DFT results

Q: What does r²SCAN with a full core hole give for the mean spectrum of 64 random O atoms in InGaZnO₄ quenched into the amorphous state at 3 K ps⁻¹ (defect-free model, absolute energies fixed by the experimental peak of ZnO, 1 eV broadening applied) (remark: not checked against measurements; a learned potential made the glass)?
A: The peak cross-section of the O K-edge absorption (the only peak) is 0.97 Mb.

Q: What does r²SCAN with half a core hole give for an O atom (of a hydroxyl; neighbours Zn at 2.06 Å (which has 4 O), Zn at 2.14 Å (5 O), Ga at 2.15 Å (5 O); H at 0.970 Å; 0.97 Å from the defect) at interstitial H (charge +1; as a hydroxyl; nearest metals Zn at 2.5 Å, Zn at 2.5 Å, Ga at 2.7 Å, Zn at 2.9 Å and Zn at 3.3 Å) in amorphous Ga-Zn oxide (Ga:Zn = 1:5) (1 eV broadening, energy scale calibrated to ZnO's measured peak) (remark: not checked against measurements; a learned potential made the glass)?
A: The peak cross-section of the O K-edge absorption (1st of 2 peaks) is 1.24 Mb and the peak cross-section of the O K-edge absorption (2nd of 2 peaks) is 1.00 Mb.

Task: estimate the r²SCAN with a full core hole result for an O atom (neighbours Ga at 1.95 Å (which has 5 O), Zn at 1.96 Å (4 O), Zn at 2.00 Å (4 O), In at 2.10 Å (4 O)) in non-crystalline In–Ga–Zn oxide with [In]:[Ga]:[Zn] = 2:1:2 (sample 7, generated by quenching, no defect introduced, smeared by 1 eV, energy axis anchored to the peak position measured for ZnO) (remark: not checked against measurements; a learned potential made the glass).
Answer: peak cross-section of the O K-edge absorption (1st of 2 peaks) 1.04 Mb and peak cross-section of the O K-edge absorption (2nd of 2 peaks) 1.32 Mb

Q: What does r²SCAN with a full core hole give for an O atom (of a hydroxyl; neighbours In at 2.24 Å (which has 6 O), In at 2.27 Å (6 O), In at 2.33 Å (6 O); H at 1.007 Å; 1.01 Å from the defect) at interstitial H (charge +1; as a hydroxyl; nearest metals Zn at 2.2 Å, In at 2.5 Å, In at 2.5 Å, Zn at 2.7 Å and In at 2.8 Å) in amorphous indium-zinc oxide (5:1 In:Zn) (1 eV broadening applied, energy calibrant: measured ZnO peak) (remark: not checked against measurements; a learned potential made the glass)?
A: The peak cross-section of the O K-edge absorption (1st of 3 peaks) is 0.90 Mb, the peak cross-section of the O K-edge absorption (2nd of 3 peaks) is 0.99 Mb and the peak cross-section of the O K-edge absorption (3rd of 3 peaks) is 1.25 Mb.

Task: estimate the r²SCAN with half a core hole result for an O atom (neighbours Zn at 1.95 Å (which has 4 O), Zn at 1.96 Å (4 O), Zn at 2.01 Å (4 O), Zn at 2.11 Å (4 O); 2.0 Å from the defect) at an O vacancy (charge +2; the missing O was bonded to 1 Ga and 3 Zn; nearest metals Zn at 2.0 Å, Zn at 2.1 Å, Zn at 2.1 Å, Ga at 2.5 Å and Zn at 3.2 Å) in amorphous In-Ga-Zn oxide (In:Ga:Zn = 1:3:6) (1 eV broadening, energy scale calibrated to ZnO's measured peak) (remark: not checked against measurements; a learned potential made the glass).
Answer: peak cross-section of the O K-edge absorption (1st of 4 peaks) 1.23 Mb, peak cross-section of the O K-edge absorption (2nd of 4 peaks) 1.00 Mb, peak cross-section of the O K-edge absorption (3rd of 4 peaks) 0.71 Mb and peak cross-section of the O K-edge absorption (4th of 4 peaks) 0.56 Mb

Task: estimate the r²SCAN with a full core hole result for an O atom (of a hydroxyl; neighbours Ga at 1.98 Å (which has 5 O), Zn at 2.08 Å (5 O), Zn at 2.25 Å (5 O); H at 0.983 Å; 0.98 Å from the defect) at interstitial H (charge +1; as a hydroxyl; nearest metals Zn at 2.5 Å, Ga at 2.5 Å, Zn at 2.5 Å, Zn at 2.6 Å and Ga at 2.8 Å) in amorphous gallium-zinc oxide (1:1 Ga:Zn) (1 eV broadening applied, energy calibrant: measured ZnO peak) (remark: not checked against measurements; a learned potential made the glass; includes a lasting rearrangement of the glass).
Answer: peak cross-section of the O K-edge absorption (1st of 2 peaks) 1.22 Mb and peak cross-section of the O K-edge absorption (2nd of 2 peaks) 1.01 Mb

Task: estimate the r²SCAN with half a core hole result for an O atom (neighbours Ga at 1.83 Å (which has 4 O), Zn at 1.93 Å (4 O), Ga at 2.10 Å (5 O)) in amorphous gallium-zinc oxide (2:1 Ga:Zn) (sample 6, generated by quenching, no defect introduced, smeared by 1 eV, energy axis anchored to the peak position measured for ZnO) (remark: not checked against measurements; a learned potential made the glass).
Answer: peak cross-section of the O K-edge absorption (1st of 3 peaks) 0.98 Mb, peak cross-section of the O K-edge absorption (2nd of 3 peaks) 1.08 Mb and peak cross-section of the O K-edge absorption (3rd of 3 peaks) 0.58 Mb

Q: What does r²SCAN with a full core hole give for an O atom (neighbours In at 2.05 Å (which has 5 O), In at 2.10 Å (5 O), In at 2.11 Å (6 O)) in non-crystalline In–Ga–Zn oxide with [In]:[Ga]:[Zn] = 10:1:1 (sample 5, generated by quenching, no defect introduced, smeared by 1 eV, energy axis anchored to the peak position measured for ZnO) (remark: not checked against measurements; a learned potential made the glass)?
A: The peak cross-section of the O K-edge absorption (1st of 3 peaks) is 0.88 Mb, the peak cross-section of the O K-edge absorption (2nd of 3 peaks) is 0.76 Mb and the peak cross-section of the O K-edge absorption (3rd of 3 peaks) is 0.59 Mb.

Task: estimate the r²SCAN with half a core hole result for an O atom (neighbours Ga at 1.83 Å (which has 4 O), Ga at 1.84 Å (4 O)) in amorphous gallium-zinc oxide (5:1 Ga:Zn) (sample 3, generated by quenching, no defect introduced, smeared by 1 eV, energy axis anchored to the peak position measured for ZnO) (remark: not checked against measurements; a learned potential made the glass).
Answer: peak cross-section of the O K-edge absorption (1st of 3 peaks) 1.32 Mb, peak cross-section of the O K-edge absorption (2nd of 3 peaks) 1.32 Mb and peak cross-section of the O K-edge absorption (3rd of 3 peaks) 0.56 Mb

Task: estimate the r²SCAN with half a core hole result for an O atom (neighbours In at 2.08 Å (which has 6 O), In at 2.11 Å (6 O), In at 2.26 Å (7 O)) in amorphous In-Ga oxide (In:Ga = 2:1) (defect-free, quenched sample 2, 1 eV broadening, energy scale calibrated to ZnO's measured peak) (remark: not checked against measurements; a learned potential made the glass).
Answer: peak cross-section of the O K-edge absorption (1st of 4 peaks) 1.39 Mb, peak cross-section of the O K-edge absorption (2nd of 4 peaks) 0.73 Mb, peak cross-section of the O K-edge absorption (3rd of 4 peaks) 0.83 Mb and peak cross-section of the O K-edge absorption (4th of 4 peaks) 0.51 Mb